Simulation summary

Crystal; Symmetry; Case; Method; Remark; m_e* [m_e]
KInP2S7; C2; -; DFT-PBEsol; -; 1.33
Pb3ZrTi2O9; P4mm; +1.5% biaxial strain in the (001) plane; DFT (LDA); -; 0.86
ordered GaP0.75As0.25; Amm2; -; DFT (LDA); doubtful; 0.18
hafnium germanate; Pmmn; -; SCAN; -; 0.29
Pb3Zn2S3Se2; R3m; -; revTPSS; -; 0.55
LiGaSTe; Aem2; -; DFT-PBE; -; 0.25
α-LiSiNO; -; under uniaxial strain of -3.6% in the [010] direction, other dimensions fixed; r²SCAN+D3(BJ)-ATM; -; 0.50
ordered Sn0.25Ge0.25Si0.5O2; P3; (0001) biaxial strain, ε = +0.8%; PBE+D3; -; 0.63